Calculated properties

| formula | space group | system | theory | remark | highest Γ-point phonon frequency [1/cm] |
|---|---|---|---|---|---|
| monoclinic Ag$_2$CO$_3$ | - | +2.25% shear strain between [001] and [010] | HISS | without LO-TO splitting | 1617 |
| Au$_2$SiS$_3$ | Cc | - | GGA-PBEsol | without LO-TO splitting | 560 |
| Hf$_4$RhIn | P4/mmm | -2.4% biaxial strain in the (001) plane | r²SCAN | without LO-TO splitting | 169 |
| RhAsS | P2$_1$3 | - | PET-OMAD-S (machine-learned potential) | without LO-TO splitting | 371 |